With r²SCAN, we obtain for CrMnLiSe2 in P-4m2 a net magnetic moment μ of 0.00 μB/atom. Calculations on chalcopyrite AgTlSe2 with HSE yield a net magnetic moment μ of 0.00 μB/atom. With r²SCAN, we obtain for V2MnO7 in C2 a net magnetic moment μ of 0.00 μB/atom. Calculations on CuPdPtS3 in Imm2 with r²SCAN yield a net magnetic moment μ of 0.00 μB/atom. Calculations on CdHoCsTe3 in Cmcm with r²SCAN (remark: 4f moments left out) yield a net magnetic moment μ of 0.00 μB/atom. With GGA-PBE, we obtain for KPrTe2 in R-3m (remark: 4f moments left out) a net magnetic moment μ of 0.00 μB/atom. With r²SCAN+rVV10, we obtain for TiLaSbO in P4/nmm a net magnetic moment μ of 0.00 μB/atom. Calculations on Tl2CdZrSe4 in I-42m with r²SCAN+rVV10 yield a net magnetic moment μ of 0.00 μB/atom.